DFT results

| formula | symmetry | system | theory | remark | result |
|---|---|---|---|---|---|
| RbNa2TmF6 | R3 | interstitial H, in the growth that favours it most | r2SCAN with HSE06 band edges | - | defect formation energy at mid-gap 0.77 eV |
| Zr5Rh2In4 | Pbam | neutral Rh vacancy, Rh-rich | r2SCAN | - | formation energy of the unrelaxed defect 2.64 eV; Δμ_tot 0.0 Bohr magnetons |
| Mg2GaSbN4 | Pmn21 | Ga vacancy, in equilibrium with the phases into which the crystal would decompose | r2SCAN with HSE06 band edges | further charges may be stable | formation energy (charge +1, Fermi level at VBM) 3.37 eV; formation energy (charge 0, Fermi level at VBM) 5.43 eV; formation energy (charge -1, Fermi level at VBM) 7.11 eV; formation energy (charge -2, Fermi level at VBM) 9.99 eV; formation energy (charge -3, Fermi level at VBM) 12.57 eV |
| BeCdS₂ | I-42d | cadmium monovacancy | HSE06 | - | (2+/0) defect level above the top of the valence band 0.73 eV; (2+/0) defect level below the bottom of the conduction band 2.80 eV; (0/2-) defect level above the top of the valence band 1.26 eV; (0/2-) defect level below the bottom of the conduction band 2.26 eV |
| Al₃Ca₈ | P-1 | (1-10) surface plane, top layer Ca, then Ca and Ca₂Al₂ | r2SCAN | - | work function φ 2.8 eV |
| C | Fd-3m | Sn on C's site next to Sn on C's site | HSE06 | Sn_C–Sn_C(0) may not be converged; Sn_C–Sn_C(-2) may not be converged | (0/2-) defect level above the top of the valence band 4.57 eV; (0/2-) defect level below the bottom of the conduction band 0.74 eV |
| lithium orthoniobate (Li₃NbO₄) | P2/c | niobium monovacancy | r2SCAN with HSE06 band edges | further charges may be stable | zero-phonon line for hole capture in charge state -4 3.06 eV; lattice relaxation energy for hole capture by the -4 charge state 2.10 eV; mean phonon energy of the q → q + 1 hole-capture transition with q = -4 16 meV; lower limit on the Huang–Rhys factor for hole capture by a center of charge -4 129.7; classical activation energy for non-radiative capture of a hole by the defect with charge -4 0.11 eV; PL band maximum ħω_max for radiative capture of a VBM hole in charge state -4 0.96 eV |
| Mn2Co4GaSi | R-3m | (10-11) surface, ending in Co over Ga | r2SCAN | - | work function φ 4.5 eV |